DFT results

rhombohedral-stacked WSe₂ bilayer in the AbA BcB configuration, under a vertical pressure of 4 GPa, sites lettered from the bottom, anions in capitals / LDA (remark: not checked against measurements) / interlayer spacing d (between the facing atomic planes) 2.763 angstrom / potential step (top vacuum minus bottom vacuum) -115.7 mV / wavenumber of the rigid-layer shear mode 25.4 1/cm / layer-breathing phonon frequency with the layers treated as rigid 42.4 1/cm / energy difference between the two topmost valence bands at K 144 meV / difference in mean electrostatic potential at the atomic sites (upper layer minus lower) -110.9 mV
α-In₂Se₃ homobilayer in the AcBbA BcCaB configuration with both tetrahedrally coordinated sides at the interface, at +2% biaxial strain, sites lettered from the bottom, anions in capitals / r2SCAN+rVV10 (remark: not checked against measurements; a layer's own planes slip at some shifts, so it may keep its form only by symmetry) / interlayer spacing d (between the facing atomic planes) 3.085 angstrom / potential step (top vacuum minus bottom vacuum) 10.1 mV / wavenumber of the rigid-layer shear mode 12.7 1/cm / layer-breathing phonon frequency with the layers treated as rigid 21.4 1/cm / difference in mean electrostatic potential at the atomic sites (upper layer minus lower) 9.1 mV / interlayer charge transfer (electrons moved from the lower to the upper layer) 0.20 ×10¹² cm⁻²
rhombohedral-stacked WS₂ bilayer in the AbA BcB configuration, under a vertical pressure of 8 GPa, sites lettered from the bottom, anions in capitals / LDA (remark: not checked against measurements) / interlayer spacing d (between the facing atomic planes) 2.477 angstrom / potential step (top vacuum minus bottom vacuum) -172.9 mV / wavenumber of the rigid-layer shear mode 36.6 1/cm / layer-breathing phonon frequency with the layers treated as rigid 60.7 1/cm / energy difference between the two topmost valence bands at K 216 meV / difference in mean electrostatic potential at the atomic sites (upper layer minus lower) -170.9 mV
AbC AcB-stacked antiparallel bilayer PtS₂, at -2% biaxial strain, sites lettered from the bottom, anions in capitals / r2SCAN+rVV10 (remark: not checked against measurements) / interlayer spacing d (between the facing atomic planes) 2.986 angstrom / potential step (top vacuum minus bottom vacuum) 88.0 mV / wavenumber of the rigid-layer shear mode 18.1 1/cm / layer-breathing phonon frequency with the layers treated as rigid 27.9 1/cm / difference in mean electrostatic potential at the atomic sites (upper layer minus lower) 82.1 mV / interlayer charge transfer (electrons moved from the lower to the upper layer) -2.83 ×10¹² cm⁻²
antiparallel bilayer of InSe in AbbA BaaB stacking, sites lettered from the bottom, anions in capitals / optB86b-vdW (remark: not checked against measurements; sensitive to the choice of valence shells) / interlayer spacing d (between the facing atomic planes) 3.070 angstrom
bilayer of α-In2Se3-type In2S3 (fourfold side down) on α-In2Se3-type In2S3 (fourfold side up) in AcBbA BaAcB stacking, sites lettered from the bottom, anions in capitals / LDA (remark: not checked against measurements; a layer's own planes slip at some shifts, so it may keep its form only by symmetry) / interlayer spacing d (between the facing atomic planes) 2.881 angstrom / wavenumber of the rigid-layer shear mode 14.6 1/cm / layer-breathing phonon frequency with the layers treated as rigid 27.3 1/cm